Q: What does MS-PBEl give for a freestanding sheet of trigonal Br$_2$Sn (P$\bar{3}$m1, trigonal) (2-layer-thick film)?
A: The electron affinity is 3.98 eV.

Q: What does r2SCAN give for a Ni$_\text{Ag}$ center (site 1 of 2) in 4H hexagonal Ag (1 in every 36 substituted)?
A: The density of states N(E) averaged over approximately E$_F$ ± 0.4 eV is 0.292 states/eV per atom.

Task: estimate the PBEsol result for a Zn$_\text{Al}$ center (site 1 of 3) in monoclinic ordered Ga$_{0.25}$Al$_{0.75}$Sb (Cc, monoclinic) (1 in every 12 substituted).
Answer: computed largest spacing between adjacent energy levels near the Fermi level 0.884 eV and computed highest occupied to lowest unoccupied eigenvalue gap 0.000 eV

Task: estimate the r2SCAN result for a Hf$_\text{Zr}$ center in hexagonal SiSn$_2$Ti$_3$Zr$_3$ (P$\bar{6}$2m, hexagonal) (1 in every 9 substituted).
Answer: density of states N(E) averaged over approximately E$_F$ ± 0.4 eV 0.566 states/eV per atom

Q: What does r2SCAN give for Sr3Ni (P6322)?
A: The polycrystalline shear modulus in the Voigt-Reuss-Hill approximation is 11.31 GPa, the Hill-averaged Young's modulus is 28.17 GPa, the elastic stiffness c11 is 32.70 GPa, the elastic stiffness c12 is 11.07 GPa, the elastic stiffness c13 is 9.98 GPa and the elastic stiffness c33 is 38.72 GPa.

Task: estimate the PBEsol result for Pt substituting for Pd in Ca2PdCuP2 (P-6m2) (1 in 4).
Answer: substitutional energy -0.26 eV

Q: What does PBEsol give for a Va$_\text{Si}^{0}$ center (site 2 of 8) in orthorhombic CGeSi$_8$ (Imm2, orthorhombic) (supercell size: 50 atoms, reference: pure elements)?
A: The defect formation enthalpy ΔH$_f$ is 1.44 eV.

Q: What does r2SCAN give for the (110) surface plane of cubic H$_6$LiNa$_2$Rh (Fm$\bar{3}$m, cubic) (film thickness 10.2 Å)?
A: The electron affinity is 2.47 eV.

Task: estimate the PBEsol result for the (100) surface of RbCuFCl2 (I4/mcm) (10.9 Å film) (remark: doubtful: the k-mesh, or the interpolation on it, may be too coarse).
Answer: density of states N(E) averaged over approximately E$_F$ ± 0.2 eV 0.215 states/eV per atom

Q: What does r2SCAN give for trigonal ordered In$_{0.5}$Ga$_{1.5}$NAs (P3m1, trigonal) (remark: without LO-TO splitting)?
A: The highest phonon wavenumber at q = 0 (without LO–TO splitting) is 614 1/cm.

Q: What does r2SCAN give for triclinic IrLaZn$_{11}$ (P$\bar{1}$, triclinic)?
A: The lattice parameter along the a axis is 5.082 Å, the length of lattice vector b is 6.825 Å and the lattice parameter c is 6.850 Å.

Task: estimate the WC result for Zn2Ge2TeSe (Pm).
Answer: cell volume per atom 20.6 A^3/atom

Task: estimate the TM result for a Hf$_\text{Ti}^{0}$ center (next to 4 C and 2 N) in orthorhombic CHfNTi (Pmm2, orthorhombic) (supercell size: 32 atoms, reference: pure elements) (remark: doubtful: it includes the strain energy of another functional's geometry).
Answer: defect formation enthalpy ΔH$_f$ -0.37 eV

Q: What does HSE06 give for a C$_\text{i}^{0}$ center in orthorhombic ordered Sc$_7$Hf$_{0.5}$Ti$_{0.5}$ (Amm2, orthorhombic) (32-site supercell)?
A: The density of states N(E) averaged over approximately E$_F$ ± 0.4 eV is 1.177 states/eV per atom.

Task: estimate the r2SCAN+rVV10 result for the (10$\bar{1}$0) surface plane of ReB2-type B$_2$Ru (film thickness 5.0 Å) (remark: doubtful).
Answer: density of states N(E) averaged over approximately E$_F$ ± 0.2 eV 0.299 states/eV per atom

Task: estimate the r2SCAN result for the (10$\bar{1}$0) surface plane of trigonal Ag$_2$CoCu$_3$ (P$\bar{3}$m1, trigonal) (film thickness 6.9 Å).
Answer: net magnetic moment μ 0.32 Bohr magnetons per atom